{"formula": "NaGaTe2", "sg": "P-4m2, no. 115", "case": "at the lattice parameters of AgGaTe2", "xc": "HSE06+BSE", "median energy of optical transitions [eV]": 4.451}
{"formula": "diniobium nitride", "sg": "I4_1/amd, no. 141", "xc": "PBEsol", "volume [Å³ per atom]": 13}
{"formula": "Rh2Co3", "sg": "I4/mmm", "xc": "MVS", "net magnetization [μ_B/atom]": 1.5}
{"formula": "InRuNi2C", "sg": "P4/mmm, no. 123", "xc": "r2SCAN", "bulk modulus B0 [GPa]": 222}
{"formula": "FeZn2Al6", "sg": "P-62m", "xc": "PET-OMat-S (machine-learned potential)", "elastic constant C44 [GPa]": 25.79, "νH": 0.314, "speed of sound (longitudinal, polycrystalline) [km/s]": 5.568, "aggregate shear-wave velocity VS [km/s]": 2.898, "Debye temperature from elastic wave velocities [K]": 390.3}
{"formula": "TiP2O6F2", "sg": "P-3", "case": "at 1.5 GPa", "xc": "rev-vdW-DF2", "computed Eg^dir [eV]": 3.213}
{"formula": "TiNb4", "sg": "C2/m", "case": "-1.6% uniaxial strain along [100]", "xc": "r2SCAN", "distance from Ti to its farthest first-shell neighbor [Å]": 3.261, "average transverse strain [%]": 0.591}
{"formula": "Si9C7", "sg": "P3m1, no. 156", "case": "pressurized to 4 GPa", "xc": "r²SCAN+rVV10", "(V − V0)/V0 [%]": -4.052}
{"formula": "Cs2CuIrCl6", "sg": "Fm-3m, no. 225", "xc": "r²SCAN0", "computed Eg^dir [eV]": 3.120}
{"formula": "CuSnNS", "sg": "R-3m, no. 166", "xc": "r2SCAN", "volume [Å³ per atom]": 15}
{"formula": "CBrAs", "sg": "R3m", "xc": "rVV10", "elastic constant C44 [GPa]": 1.04}
{"formula": "CaNbVO6", "sg": "Cm, no. 8", "xc": "PBEsol", "remark": "doubtful: two programs disagree under PBEsol", "R at 589 nm [%]": 20.05, "k at 193 nm": 1.390}
{"formula": "Fe4PtPd", "sg": "F-43m, no. 216", "case": "uniaxial [001] strain of +2%, laterally clamped", "xc": "LDA", "net magnetization [μ_B/atom]": 1.6}
{"formula": "PtHfMoS6", "sg": "P3m1", "xc": "rev-vdW-DF2", "formation energy from the elements [eV atom⁻¹]": -0.9}
{"formula": "PbCd2SeTe2", "sg": "P3m1, no. 156", "case": "pressurized to 0.5 GPa", "xc": "HSE06", "remark": "doubtful", "electron effective mass m* [m_e]": 0.70}
{"formula": "Ir2Pd2CoNi3Si4", "sg": "Fmm2, no. 42", "case": "C2 ordered phase", "xc": "HSE06", "computed Eg [eV]": 0.0}